Simulation summary

rhombohedral Hg<sub>2</sub>Zn<sub>6</sub>S<sub>5</sub>Se<sub>3</sub> [R3m], chlorine-on-selenium substitution (site 1 of 3), substitution level 1/9 by hybrid DFT (HSE06) => substitution energy 1.24 eV
HfPt4S2Se8 [Cm] by rVV10 => formation energy -0.53 eV per atom
rhombohedral zirconium(IV) nitride (11-20) [R-3m], 8.5 Å thick layer by PET-OMat-S (machine-learned potential) => surface energy 1.78 J/m²
orthorhombic HHgOF [P2<sub>1</sub>2<sub>1</sub>2<sub>1</sub>], sulfur-on-oxygen substitution, substitution level 1/8 by MACE-MPA-0+D3(BJ) (machine-learned potential) => substitution energy 1.34 eV
tetragonal FePdP [P4/nmm] by DFT (PBEsol) => lattice constant a 3.599 Å, lattice constant c 5.715 Å
orthorhombic Fe<sub>2</sub>Co<sub>5</sub>Ge [Pbam], antimony-on-germanium substitution, substitution level 1/4 by DFT (r2SCAN) => substitution energy 0.97 eV
monoclinic Ag<sub>4</sub>Au<sub>4</sub>Ga<sub>2</sub>Sb [C2/m] by DFT (r2SCAN) (remark: doubtful: the k-mesh, or the interpolation on it, may be too coarse) => density of states within about 0.4 eV of the Fermi level 0.282 states/eV per atom
rhombohedral Ba<sub>2</sub>IrCu [R3m], neutral copper vacancy, 28 atoms per supercell, pure elements as reference by DFT (r2SCAN) => formation energy 0.83 eV
Ba4Bi2S [C2/m], (001) surface, 8.4 Å film by hybrid DFT (HSE06) => mean distance to the nearest neighbour 3.215 Å, distance between the film's outermost nuclei 5.921 Å, shortest distance between two atoms 3.137 Å
CaPd2Sb [Pnma], Ba substituting for Ca, 1 in 8 by r²SCAN+SOC => density of states within about 0.4 eV of the Fermi level 0.305 states/eV per atom
trigonal Ti<sub>6</sub>AuAs<sub>2</sub> [P31m], neutral titanium vacancy (11-fold site), 27 atoms per supercell, pure elements as reference by DFT (PBEsol) (remark: doubtful: a label or description may not fit the structure that was computed) => formation energy 1.50 eV
ZrMnPt2 [I4/mmm] by vdW-DF2 => density of states within about 0.4 eV of the Fermi level 0.745 states/eV per atom, spin polarisation near the Fermi level -51.00 %, largest spin moment on one atom 3.268 μB
rhombohedral Ba<sub>2</sub>ScBiO<sub>6</sub> [R-3] by hybrid DFT (HSE06) => computed widest gap near the Fermi level 3.486 eV, computed gap between filled and empty levels 3.486 eV
L12 CoPt<sub>3</sub> by r²SCAN+rVV10 => density of states within about 0.4 eV of the Fermi level 0.785 states/eV per atom, spin polarisation near the Fermi level -17.73 %, largest spin moment on one atom 2.271 μB; vs observed: ordered moment = 1.64 μB (L1_2 ordered, for Co, bulk, chemically ordered, polarized neutron scattering)
SrCaRhGa [R3m], (11-20) surface, 4.3 Å film by DFT (r2SCAN) (remark: doubtful) => density of states within about 0.2 eV of the Fermi level 0.613 states/eV per atom
monoclinic Sr<sub>4</sub>Li<sub>4</sub>Cu<sub>3</sub>AgO<sub>8</sub> [Pm] by hybrid DFT (HSE06) => computed band gap 3.21 eV
monoclinic TiVWSi<sub>6</sub> [P2] by r²SCAN+SOC => density of states within about 0.4 eV of the Fermi level 0.348 states/eV per atom
monoclinic LaCu<sub>2</sub>F<sub>6</sub> (010) [C2/m], 8.1 Å thick layer by DFT (r2SCAN) => magnetic moment 0.11 μB per atom
Hf3Co2Au3 [P-62m] by PET-OMat-S (machine-learned potential) (remark: without LO-TO splitting) => highest zone-center phonon 205 cm⁻¹
monoclinic AsS<sub>2</sub> [P2<sub>1</sub>] by PET-OMat-S (machine-learned potential) (remark: doubtful: it includes the strain energy of another functional's geometry) => formation energy -0.07 eV per atom
trigonal Ca<sub>2</sub>LaGa<sub>6</sub> [P-31m] by hybrid DFT (HSE06) => density of states within about 0.4 eV of the Fermi level 0.366 states/eV per atom
tetragonal FrLiZnPo<sub>2</sub> [I-4m2] by hybrid DFT (HSE06) => computed widest gap near the Fermi level 1.262 eV, computed gap between filled and empty levels 1.262 eV
CuGa2AsSe2 [I-4m2], Bi substituting for Se, 1 in 10 by vdW-DF2 (remark: doubtful: the moment doesn't fit the electron count, so bands are partly filled on this k-mesh) => net spin moment of the cell 0.547 μB, largest spin moment on one atom 0.171 μB
orthorhombic Sc<sub>7</sub>RuN<sub>8</sub> [Fmmm], dopants close together by TASK => density of states within about 0.4 eV of the Fermi level 0.160 states/eV per atom, spin polarisation near the Fermi level -55.47 %, net spin moment of the cell 1.993 μB, largest spin moment on one atom 0.784 μB
Y3PdAl5 [P-62m] by r²SCAN+SOC => density of states within about 0.2 eV of the Fermi level 0.290 states/eV per atom
rhombohedral Lu<sub>4</sub>ZrTi<sub>3</sub>O<sub>14</sub> [R-3m] by DFT (PBEsol) => median energy of the optical transitions 7.255 eV
monoclinic Hf<sub>2</sub>Zr<sub>2</sub>S<sub>7</sub>Te [Pm], selenium-on-sulfur substitution (site 3 of 7), substitution level 1/14 by rVV10 => substitution energy 0.63 eV
triclinic BiInSb<sub>2</sub>Te<sub>6</sub> [P1], neutral tellurium vacancy (site 6 of 6), 30 atoms/cell by r²SCAN+D3(BJ) => mean outward shift of the defect site's first shell of neighbours -0.148 Å, largest shift of a host atom 0.432 Å
tetragonal RhPdZnAl [P4mm], silver-on-rhodium substitution, substitution level 1/8 by OFR2 => density of states within about 0.4 eV of the Fermi level 0.369 states/eV per atom
orthorhombic TiNbAl<sub>3</sub>Pt<sub>3</sub> [Pmm2] by PET-OMAD-S (machine-learned potential) => volume 15.3 Å³ per atom
Co2NiAgAl4 [Cmmm] by r²SCAN+rVV10 => density of states within about 0.4 eV of the Fermi level 0.451 states/eV per atom
tetragonal TaRuPd<sub>2</sub> [P4/mmm], niobium-on-tantalum substitution, substitution level 1/8 by DFT (r2SCAN) => lattice constant a 3.828 Å, lattice constant c 4.067 Å, mean distance from the doped site to its 12 nearest neighbours 2.768 Å, change in volume per atom 0.038 %